First-principles data

| Compound | Symmetry | Method | Result |
|---|---|---|---|
| Se4 Sn1 Y2 | Cmc21 | r²SCAN+rVV10 | shear modulus μ 23 GPa; tensile modulus 58 GPa |
| ordered Zr0.5Ti0.5Fe2 | F-43m | r2SCAN | shear modulus μ 85 GPa; tensile modulus 213 GPa |
| La1 O2 Zn1 | P21/m | r2SCAN | net magnetic moment μ 0.0 Bohr magnetons per atom |
| Co3 Cu2 O4 | P2 | r²SCAN+U | net magnetic moment μ 0.0 Bohr magnetons per atom |
| La2Co2S5 | Pm | r²SCAN+rVV10 | largest site-resolved magnetic moment 2.30 μ_B; volume magnetization μ_0M 0.00 T; energy of the lowest non-ferromagnetic order relative to the ferromagnetic state -179 meV per magnetic atom |
| Ir2 S5 Zn1 | C2/m | r²SCAN+rVV10 | crystallographic density D_x 7.34 g/cm3; E_coh 4.56 eV atom⁻¹ |
| F5 Mn2 | P-1 | r²SCAN+U | average volume per atom 13 Å³ per atom |
| Cs2 Hg1 Rb2 S2 | R-3m | HSE06 | computed minimum direct band gap 2.99 eV; computed E_g^SOC 2.88 eV |
| Al3SbO6 | C2/m | r²SCAN+rVV10 | E_form -2.9 eV atom⁻¹ |
| YFe3Co2 | P6/mmm | r2SCAN | shear modulus μ 64 GPa; tensile modulus 167 GPa |
| Cu3 P2 Ti1 | P-3m1 | r²SCAN+rVV10 | crystallographic density D_x 6.08 g/cm3; formation energy with respect to competing phases 40 meV/atom; E_coh 4.53 eV atom⁻¹; density of states at the Fermi level 0.20 per eV per atom |
| Tl4SiO4 | I-4 | r2SCAN | E_form -1.5 eV atom⁻¹ |
| Co2ZnB | P-6m2 | r2SCAN | bulk modulus B 183 GPa |
| Ag1 Cs1 F6 | R-3 | r²SCANh | net magnetic moment μ 0.0 Bohr magnetons per atom |
| Hg2 Se1 | C2/c | r²SCAN+rVV10 | E_form -0.1 eV atom⁻¹ |
| Mg1 Ni1 O2 | Pnnm | r²SCAN+U | formation energy with respect to competing phases 107 meV/atom |
| Co4 Fe3 | I4/mmm | r2SCAN | largest site-resolved magnetic moment 3.06 μ_B; volume magnetization μ_0M 2.35 T; abs((N_↑ − N_↓)/(N_↑ + N_↓)) at E_F 26 %; energy of the lowest non-ferromagnetic order relative to the ferromagnetic state 93 meV per magnetic atom |
| C30H10O2N10S12 (101) surface | P-1 | r²SCAN+rVV10 | surface energy 0.2 J/m2 |
| Ni4 Pd13 Sn3 | P4/mmm | PBEsol | shear modulus μ 64 GPa; tensile modulus 172 GPa |
| Cr1 F7 O2 Re2 | C2/c | r²SCAN+U | average volume per atom 13 Å³ per atom |
| C3 Mg4 Se1 Y2 | P-3m1 | r²SCAN+rVV10 | net magnetic moment μ 0.0 Bohr magnetons per atom |
| Co4 Er3 Ga4 | I-43m | r2SCAN | E_form -0.4 eV atom⁻¹ |
| Cr1 Ge2 O6 | I41md | r²SCAN+U | crystallographic density D_x 5.78 g/cm3 |
| Hf1 K2 Pt3 S4 Te2 | C2/m | r²SCAN+rVV10 | net magnetic moment μ 0.0 Bohr magnetons per atom |